DFT results

Formula	Symmetry	Case	Method	Result
intermetallic Y2ScIn2	P4/mbm, #127	-	r2SCAN+D3(BJ)	average DOS within approximately ±0.2 eV of the Fermi level 0.776 states/eV per atom
CrCo2Ge Heusler alloy(110)	-	thickness t = 4.0 Å	WC	average DOS within approximately ±0.2 eV of the Fermi level 1.233 states/eV per atom; spin polarization around the Fermi energy 48.10 %; largest on-site spin moment 2.468 Bohr magnetons